Calculated properties

Formula  Symmetry  Case  Functional  Volume [Å^3/atom]
SrCd2As2  P-3m1  +1.6% uniaxial strain along [0001]  PBEsol+D3  24
AlMnSc2O6  R3, rhombohedral  -  DFT (PBEsol)  10